* B2 ScCo: HSE03 net magnetic moment 0.00 μB/atom
* (11-20)-oriented Rh2Co3Ni surface (P3m1), 3.9 Å thick layer: PBEsol net magnetic moment 1.29 μB/atom
* Fe2Rh8Zn2Sn3Pb (I4/mmm): HSE06 net magnetic moment 0.54 μB/atom
* HfVS2TeSe, 2D slab: r²SCAN net magnetic moment 0.20 μB/atom
* (001)-oriented K2NiCl4 surface (I4/mmm), 15.0 Å thick layer: HSE06 net magnetic moment 0.29 μB/atom
* (101)-oriented Ba3Ni2O6 surface (I4/mmm), 7.6 Å thick layer: PBEsol net magnetic moment 0.21 μB/atom
* (110)-oriented Co5Si surface (P4/mmm), 5.4 Å thick layer: PBEsol net magnetic moment 1.14 μB/atom
* TiMnRh2 (P4/mmm): PBEsol+SOC net magnetic moment 1.21 μB/atom
* (110)-oriented VNbO4 surface (C2/m), 3.7 Å thick layer: N12 net magnetic moment 0.33 μB/atom
* Fe4Ni5, (100)-oriented film, t_film ≈ 11 Å, surface ∥ parent {110}_cubic, outermost Fe → Ru: PBEsol net magnetic moment 1.39 μB/atom
* Ir4Co5 (I4/mmm): LDA net magnetic moment 0.32 μB/atom
* (110)-oriented TiNi4Al5 surface (P4/mmm), 4.0 Å thick layer: r²SCAN net magnetic moment 0.05 μB/atom